As substituting for Se (site 3 of 3) in TaPtSSe3 [P3m1] (1 in 12) was studied in rev-vdW-DF2 (remark: doubtful: it includes the strain energy of another functional's geometry), where its substitutional energy equals 0.73 eV.
Within GGA-PBEsol, KFeGaH6 [C2] is found to have a volume of 10.3 Å3/atom.